First-principles data

compound & symmetry & system & method & remark & result \\
\hline
Zn$_3$Cd$_3$HgSe$_7$ & R3m & - & GGA-PBEsol & - & formation energy per atom -0.52 eV/atom \\
RbCsSCl$_6$ & P4$_2$/mmc & - & HSE06@PBE & - & calculated electronic band gap 3.01 eV \\
PtCu & P3m1 & - & MEAM (force field) & - & mean atomic volume 13.8 Å3/atom \\
Ga$_2$Al$_2$SbAs$_3$ & Pm & - & GGA-PBEsol & - & ρ 4.625 g cm⁻³; mean nearest-neighbour (NN) spacing 2.480 Å; a-axis lattice constant 5.784 Å; b 4.093 Å; unit-cell parameter c 8.188 Å; β angle of the conventional unit cell 90.08 deg \\
MoWCSi & P3m1 & (0001) in-plane biaxial strain of +2% & GGA-PBEsol & - & a-axis lattice constant 3.021 Å; unit-cell parameter c 6.422 Å; ρ 10.47 g cm⁻³; mean nearest-neighbour (NN) spacing 2.292 Å; shortest Mo–neighbor distance in the first coordination shell 2.231 Å; distance from molybdenum to the furthest atom in its first coordination sphere 2.231 Å \\
PbSiO$_3$ & Pm$\bar{3}$m & (111) in-plane biaxial strain of +0.8% & PBE+SOC & - & direction-averaged hole mass m$_h$ (harmonic mean) 0.490 m_0 \\
H2ZnSO5 & P-1 & -3.6% biaxial strain in the (100) plane, other dimensions held & PBEsol+D3(BJ) & doubtful: the differences between the cells may be largely numerical noise or rounding & direction-averaged hole mass m$_h$ (harmonic mean) 1.711 m_0 \\
3R-MoS$_2$ & R3m & ε$_{biax}$ = -3% in the (0001) plane, all other strains zero & PBE+D3(BJ) & - & mean nearest-neighbour (NN) spacing 2.378 Å; shortest S–neighbor distance in the first coordination shell 2.378 Å; distance from sulfur to the furthest atom in its first coordination sphere 2.379 Å \\
PbCd$_3$S$_4$ & Pm$\bar{3}$m & - & PET-OMAD-S (machine-learned potential) & - & formation energy per atom -0.50 eV/atom \\
ZnNaCO$_3$F & P$\bar{6}$m2 & under 2 GPa pressure & DFT-LDA & - & mean atomic volume 10.4 Å3/atom \\
2H-SiC & P63mc & - & r2SCAN meta-GGA & - & total energy with respect to the P3m1 structure 3.18 meV atom⁻¹ \\
Al4Se3S & P3m1 & - & rev-vdW-DF2 & - & CBM effective mass 0.60 m_0 \\
CuCo & C2/m & - & GGA-PBE & - & calculated electronic band gap 0.00 eV \\
ordered Ba$_{0.5}$Ca$_{0.5}$Al$_4$ & C2/m & - & AM05 & doubtful & electronic density of states near the Fermi level (within about 0.2 eV) 0.298 states/eV per atom \\
SnWSe4 & P-3m1 & - & GGA-PBE & doubtful: the average over energy may be far from the value at the Fermi level itself, and can even change the other way & electronic density of states near the Fermi level (within about 0.2 eV) 0.276 states/eV per atom \\
Ga5AlN6 & P3m1 & -0.5% uniaxial strain along [11-20] & GGA-PBEsol & - & mean atomic volume 11.2 Å3/atom \\